perovskite SrZrO3 with 2 substitutional Ta_Zr and 1 V_Sr in 8 formula units, lowest-energy configuration found, zero stress, space group P1, pseudocubic axes a ≤ b ≤ c, single-domain response at 0 K and constant strain | r²SCAN+rVV10 with PBEsol's Born charges and ε∞ (remark: this method missed its lab check; the cell is polar, so this may be a frozen ferroelectric's response) | mean static permittivity: 41.6 | static permittivity along a: 42.1 | static permittivity along b: 42.6 | static permittivity along c: 40.3
rock-salt MgO with 6 Be for Mg in 16 formula units, lowest arrangement found, stress-free, space group P1, pseudocubic axes a ≤ b ≤ c, single domain at 0 K and fixed strain | DFT-LDA (remark: the same calculation in r2SCAN+rVV10 missed its lab check; the rock-salt cell is probably only metastable; the rock-salt cell is far from its ideal form; r2SCAN+rVV10 misses the rise in permittivity seen in real (Be,Mg)O films) | mean static permittivity: 11.5 | static permittivity along c: 20.8
tetragonal Hf0.5Zr0.5O2:La,P (P42/nmc, 3.12% La and 3.12% P relative to all cations), fully relaxed Hf15Zr15LaPO64 supercell, one special quasi-random structure | r²SCAN+rVV10 (remark: this method missed its lab check; the tetragonal cell is distorted, and is tetragonal only on average; linear only in small fields) | mean static permittivity (at fixed strain): 42.5 | lowest principal static permittivity (at fixed strain): 22.1 | middle principal static permittivity (at fixed strain): 47.7 | highest principal static permittivity (at fixed strain): 57.5
perovskite BaTiO3 doped with La and K on the Ba site (1 and 1 per 8 formula units, respectively), T = 0 K, single domain, strain fixed at the zero-stress geometry, most favorable configuration found, SG Cm, pseudocubic a ≤ b ≤ c | GGA-PBEsol (remark: the same calculation in r2SCAN+rVV10 missed its lab check; functionals disagree over twofold along one direction; the cell is polar, so this may be a frozen ferroelectric's response) | mean static permittivity: 85.8 | static permittivity along a: 92.6 | static permittivity along b: 92.6 | static permittivity along c: 72.3
tetragonal Hf0.5Zr0.5O2:La,P (P42/nmc, 9.38% La and 9.38% P relative to all cations), fully relaxed Hf13Zr13La3P3O64 supercell, one special quasi-random structure | r²SCAN (remark: the same calculation in r2SCAN+rVV10 missed its lab check; the tetragonal cell is distorted, and is tetragonal only on average) | mean static permittivity (at fixed strain): 32.6 | lowest principal static permittivity (at fixed strain): 26.3 | middle principal static permittivity (at fixed strain): 33.7 | highest principal static permittivity (at fixed strain): 37.9
anatase-phase TiO2 in which 4 Mg and 8 Sb replace Ti atoms in a cell of 12 formula units, minimum-energy arrangement among those tried, cell and ions relaxed to zero stress, Cm, a ≤ b along the undistorted anatase axes, single-domain state, fixed cell, 0 K | GGA-PBEsol (remark: the same calculation in r2SCAN+rVV10 missed its lab check; the gap is narrow, which makes responses unsure) | mean static permittivity: 9.60 | static permittivity along a: 10.3 | static permittivity along b: 10.0 | static permittivity along c: 8.45
Hf0.5Zr0.5O2 (polar orthorhombic Pca2₁) doped with Ag on 6.25% of the cation sublattice and charge-balanced by vacancies on 4.69% of O sites, fully relaxed Hf15Zr15Ag2O61 supercell, one special quasi-random structure | r²SCAN+rVV10 | mean static permittivity (at fixed strain): 25.9 | static permittivity along the long axis a (at fixed strain): 20.8 | static permittivity along b (at fixed strain): 24.5 | static permittivity along the polar axis c (at fixed strain): 32.3
Hf0.75Zr0.25O2 (polar orthorhombic Pca2₁) doped with Ca on 6.25% of the cation sublattice and charge-balanced by vacancies on 3.12% of O sites, fully relaxed Hf23Zr7Ca2O62 supercell, one special quasi-random structure | HSE | mean static permittivity (at fixed strain): 21.4 | static permittivity along the long axis a (at fixed strain): 19.1 | static permittivity along b (at fixed strain): 22.0 | static permittivity along the polar axis c (at fixed strain): 23.2
Lu-doped monoclinic HfO2 (P21/c) with Lu on 6.25% of cation sites and charge-compensating vacancies on 1.56% of O sites, ε_xx = ε_yy = -2% referred to the polar phase's (111) plane, this phase's own lowest-energy orientation, one SQS realization, Hf30Lu2O63 | GGA-PBEsol (remark: not checked against measurements; the monoclinic phase is strongly distorted) | mean static permittivity (at fixed strain): 21.2 | static permittivity normal to the film (at fixed strain, with its long axis at about 55° to the film's normal, its twofold axis at about 55° to the film's normal and the normal within its acute angle): 21.2 | mean optical permittivity: 4.90 | lowest principal static permittivity (at fixed strain): 15.8 | middle principal static permittivity (at fixed strain): 20.8 | highest principal static permittivity (at fixed strain): 27.2
tetragonal ZrO2:Ca,Nb (P42/nmc, 6.25% Ca and 12.5% Nb relative to all cations), fully relaxed Zr26Nb4Ca2O64 supercell, one special quasi-random structure | GGA-PBEsol (remark: the same calculation in r2SCAN+rVV10 missed its lab check; the cell is held, and may deform if free; linear only in small fields; functionals disagree widely) | mean static permittivity (at fixed strain): 75.7 | lowest principal static permittivity (at fixed strain): 21.4 | middle principal static permittivity (at fixed strain): 92.5 | highest principal static permittivity (at fixed strain): 113.1
polar orthorhombic (Pca21) ZrO2 with N on 1.56% of the anion sites and H on 1.56% of the anion sites, stress-free, Zr32O62NH cell | HSE | mean static permittivity (at fixed strain): 24.7 | static permittivity along the long axis a (at fixed strain): 21.2 | static permittivity along b (at fixed strain): 26.0 | static permittivity along the polar axis c (at fixed strain): 26.8
perovskite SrTiO3 with 1 Na for Sr and 1 Ta for Ti in 8 formula units, one quasi-random cell, stress-free, space group Cm, pseudocubic axes a ≤ b ≤ c, single domain at 0 K and fixed strain | r²SCAN+rVV10 with PBEsol's Born charges and ε∞ (remark: this method missed its lab check; a very soft mode makes the permittivity uncertain along one axis; the cell is polar, so this may be a frozen ferroelectric's response; omits the quantum motion that keeps real SrTiO3 non-polar) | mean static permittivity: 126 | static permittivity along a: 117 | static permittivity along b: 131 | static permittivity along c: 131